Q: What does LDA on r²SCAN+rVV10 geometries give for a (100)-oriented freestanding β-Ga₂O₃ (C2/m) film 6 cation layers thick (indexed on a 12.2 × 3.0 × 5.8 Å cell, 2×1 cell, with 5 H2O taken up on each face per 35 Å² cell) (remark: not checked against measurements)?
A: The energy relative to the bulk β (C2/m) phase and free H2O at 0 K is -308.1 meV per cation.